Calculated properties

Ru(0001) with a quarter monolayer of atomic oxygen adsorbed at hcp hollows in a (2×2) arrangement, Ru atom (in C7H5O2Ru; bonded to 7 C, and to 2 Ru of the surface) of reacted RuCpEt(CO)2 (split into C7H5O2Ru (on Ru) and C2H5 (on Ru)), at a coverage of 0.99/nm² / r2SCAN on r2SCAN+rVV10 geometries (remark: other products may be lower) / Bader effective charge of ruthenium in the ground state: 0.59 e / Bader atomic charge q(Ru) in the core-hole final state, hole charge counted: 0.24 e / screening electrons gained by the adsorbate with the core hole (Bader count, which overstates charge transfer): 1.03
bare RuAl(110), surface Ru atom (bonded to H, 6 Al and 4 Ru, and to Cl of the adsorbate; 0.1 Å above the adsorbate-free surface's top heavy atom) beside reacted HCl (split into Cl (on Al and Ru) and H (on Ru)), coverage 1.00 per nm² / r2SCAN on r2SCAN+rVV10 geometries (remark: other products may be lower) / Bader effective charge of ruthenium in the ground state: -1.32 e / Bader atomic charge q(Ru) in the core-hole final state, hole charge counted: -1.23 e
an extra Ru atom in borophosphosilicate glass with three B and two P to 14 Si, charge 0, mean over cells / DFT-r2SCAN (remark: the glass is a bond-switching model) / Bader charge of Ru at the highest-energy point of the migration path: 0.32 e / net spin moment at the migration saddle point: 2 μB / closest-atom distance from Ru in the transition-state configuration for migration: 2.09 angstrom / strain energy of the glass at the transition state of migration: 1.24 eV
Ru on Ta's site in amorphous Ru37Ta37N26, mean over sites / DFT-r2SCAN (remark: a learned potential made the glass) / electrons lost by Ru according to Bader charge analysis: 0.27 e / VB(Ru): 15.9 Å³ / Ru magnetic moment: 0.0 μB / nearest-neighbour distance from Ru: 2.04 angstrom
Ir (space group Fm-3m), Ru migration by the vacancy mechanism, on Ir's site, paired with a vacancy of Ir / DFT-r2SCAN / ruthenium Bader net charge in the minimum-energy state: 0.38 e / magnetic moment of the ruthenium atom in the minimum-energy configuration: 0.0 μB / relaxation volume Ω_rel of the lowest-energy state: -5.9 Å³ / shortest Ru-Ir distance in the lowest-energy state: 2.70 angstrom